| Crystal | System | Method | Remark | Result |
|---|---|---|---|---|
| otherwise H-covered Si(001)-2×1 with rebonded SB steps | reaction GeCl2(g) → GeCl2* (addition to dangling bonds; the Ge atom bridges the two sites) at the two atoms of the upper terrace's last dimer (bare Si and bare Si), 4.73 nm² cell | transition-state theory on r²SCAN+rVV10 | this method missed its lab check on barriers; a lower path may exist | base-10 logarithm of the rate constant (s⁻¹) at 400 °C, with the adsorbed state as the initial state 10.0; base-10 logarithm of the rate constant (s⁻¹) at 600 °C, with the adsorbed state as the initial state 10.6; base-10 logarithm of the rate constant (s⁻¹) at 800 °C, with the adsorbed state as the initial state 11.0; base-10 logarithm of the rate constant (s⁻¹) at 1000 °C, with the adsorbed state as the initial state 11.2 |
| amorphous SiO2 with 4.1 OH per nm² | etch step (*O)2SiF(OH) + HF(g) + NH3(g) → (*O)SiF2(OH) + *OH + NH3(g) (HF breaking the Si-O back bond, with NH3 as the proton's relay), at a site where one Si atom starts bonded to F at 1.59, O at 1.59, O at 1.61, O at 1.63 Å, 1.45 nm² cell | transition-state theory on ωB97M-V//r²SCAN+rVV10 | r2SCAN+rVV10 missed its lab check on barriers; one patch of a glass that a learned potential made; one site of one small amorphous model; the products lie above the transition state; the reference surface relaxed to a lower form; the surface is metastable, as it has a lower form | base-10 logarithm of the forward rate constant in s⁻¹ at 25 °C, with the adsorbed state as the initial state 4.3; base-10 logarithm of the forward rate constant in s⁻¹ at 250 °C, with the adsorbed state as the initial state 7.7; base-10 logarithm of the forward rate constant in s⁻¹ at 600 °C, with the adsorbed state as the initial state 9.6 |
| bare Ir(111) | reaction WF5* → WF4* + F* (further dissociation; following WF6 → WF5* + F*; the grafted W is bonded to three Ir of the surface), 1.02 nm² cell | transition-state theory on RPBE//r²SCAN+rVV10 | not checked against measurements | lg(k/s⁻¹), path start → TS, at 100 °C 11.5; lg(k/s⁻¹), path start → TS, at 200 °C 11.7; lg(k/s⁻¹), path start → TS, at 300 °C 11.8; lg(k/s⁻¹), path start → TS, at 400 °C 11.9 |
| otherwise H-terminated 4H-SiC(11$\bar{2}$0) | reaction C2H5* → H* + C2H4(g) (β-hydride elimination; the group's β H atom goes to the Si atom that bore the alkyl) at two bonded surface atoms (Si-C2H5 and C-H), 1.07 nm² simulation cell | transition-state theory on rev-vdW-DF2//r²SCAN+rVV10 | not checked against measurements | log k (base 10, s⁻¹), 1100 °C -1.9; log k (base 10, s⁻¹), 1350 °C 0.5; log k (base 10, s⁻¹), 1600 °C 2.3 |
| hydrogen-covered germanium (001) 2×1 surface | reaction H* + H* → H2(g) (recombinative desorption; both atoms leave one Ge atom) with both atoms from the first of two neighbouring top atoms that aren't dimerised (GeH-H and GeH-H), 2.56 nm² simulation cell | transition-state theory on r²SCAN+rVV10 | this method missed its lab check on barriers | log k (base 10, s⁻¹), 300 °C -0.3; log k (base 10, s⁻¹), 400 °C 1.7; log k (base 10, s⁻¹), 500 °C 3.3 |
| hexagonal La$_{2}$O$_{3}$(0001) hydroxylated to 10.0 OH/nm² | reaction O-H* + O-Hf(C5H5)(NMe2)2* → (O)2Hf(C5H5)(NMe2)* + HNMe2 (later ligand exchange; following O-H* + HfCp(NMe2)3 → O-Hf(C5H5)(NMe2)2* + HNMe2; the grafted Hf is bonded to one O and one OH of the surface), 1.20 nm² simulation cell | transition-state theory on ωB97M-V//r²SCAN+rVV10 | r2SCAN+rVV10 missed its lab check on barriers; the products lie above the transition state | log k (base 10, s⁻¹), 100 °C 9.1; log k (base 10, s⁻¹), 200 °C 9.9; log k (base 10, s⁻¹), 300 °C 10.4; log k (base 10, s⁻¹), 400 °C 10.8 |
| hydroxylated ZrO$_{2}$ (monoclinic) (001), 7.5 bridging OH/nm^2 | reaction O-H* + MoO2Cl2 → O-MoO2Cl* + HCl (first ligand exchange), 1.07 nm² simulation cell | transition-state theory on r²SCAN+rVV10 | this method missed its lab check on barriers | base-10 logarithm of the rate constant (s⁻¹) at 100 °C, with the adsorbed state as the initial state -8.5; base-10 logarithm of the rate constant (s⁻¹) at 200 °C, with the adsorbed state as the initial state -3.7; base-10 logarithm of the rate constant (s⁻¹) at 300 °C, with the adsorbed state as the initial state -0.6; base-10 logarithm of the rate constant (s⁻¹) at 400 °C, with the adsorbed state as the initial state 1.6 |
| (110)-oriented Mo surface carrying 50% of a monolayer of O in threefold hollows with 2×1 ordering | reaction WF6 → WF5* + F* (dissociative adsorption), 1.12 nm² simulation cell | transition-state theory on r²SCAN+rVV10 | this method missed its lab check on barriers; a structure isn't fully relaxed | base-10 logarithm of the rate constant (s⁻¹) at 100 °C, with the adsorbed state as the initial state 11.2; base-10 logarithm of the rate constant (s⁻¹) at 200 °C, with the adsorbed state as the initial state 11.5; base-10 logarithm of the rate constant (s⁻¹) at 300 °C, with the adsorbed state as the initial state 11.7; base-10 logarithm of the rate constant (s⁻¹) at 400 °C, with the adsorbed state as the initial state 11.8 |
| 2×1 reconstruction of the clean Si(001) surface | reaction SiH3CH3(g) → SiH2CH3* + H* (dissociative adsorption; SiH2CH3 goes to the P atom and H to the Si atom) at the two atoms of one dimer (bare Si and bare P), 2.36 nm² simulation cell | transition-state theory on HSE06-D3(BJ)//r²SCAN+rVV10 | r2SCAN+rVV10 missed its lab check on barriers; its electronic state is in doubt | base-10 logarithm of the rate constant (s⁻¹) at 800 °C, with the adsorbed state as the initial state 10.8 |
| Si0.5Ge0.5(100)-(2×1), with one F on each dimer atom | etch step (*Si)SiF3 + *Ge-F → *Si + *Ge + SiF4(g) (SiF4 leaving, with a neighbour's F; once the site has reacted with 2 F2), at a site where one Si atom starts bonded to F at 1.56, F at 1.59, F at 1.60, Si at 2.34 Å, 1.22 nm² cell | transition-state theory on HSE06-D3(BJ)//r²SCAN+rVV10 with a ωB97M-V cluster correction | r2SCAN+rVV10 missed its lab check on barriers; one random arrangement of the alloy | base-10 logarithm of the rate constant over the barrier, in s⁻¹, at 25 °C -0.1; base-10 logarithm of the rate constant over the barrier, in s⁻¹, at 250 °C 5.6; base-10 logarithm of the rate constant over the barrier, in s⁻¹, at 600 °C 8.6 |
| bare Ru(0001) surface | reaction BH3 → BH2* + H* (dissociative adsorption), 1.01 nm² simulation cell | transition-state theory on rev-vdW-DF2//r²SCAN+rVV10 | r2SCAN+rVV10 missed its lab check on barriers | base-10 logarithm of the rate constant (s⁻¹) at 100 °C, with the adsorbed state as the initial state 10.0; base-10 logarithm of the rate constant (s⁻¹) at 200 °C, with the adsorbed state as the initial state 10.8; base-10 logarithm of the rate constant (s⁻¹) at 300 °C, with the adsorbed state as the initial state 11.3; base-10 logarithm of the rate constant (s⁻¹) at 400 °C, with the adsorbed state as the initial state 11.6 |
| bare Rh(111) surface | reaction O2 → O* + O* (dissociative adsorption), 0.99 nm² simulation cell | transition-state theory on r²SCAN+rVV10 | this method missed its lab check on barriers; r2SCAN+rVV10's magnetism here may be an artefact | base-10 logarithm of the rate constant (s⁻¹) at 100 °C, with the adsorbed state as the initial state 10.8; base-10 logarithm of the rate constant (s⁻¹) at 200 °C, with the adsorbed state as the initial state 11.3; base-10 logarithm of the rate constant (s⁻¹) at 300 °C, with the adsorbed state as the initial state 11.6; base-10 logarithm of the rate constant (s⁻¹) at 400 °C, with the adsorbed state as the initial state 11.9 |